{"compound": "ordered MgTe0.75Se0.25", "space_group": "R32", "method": "r2SCAN+rVV10", "K0 [GPa]": 32}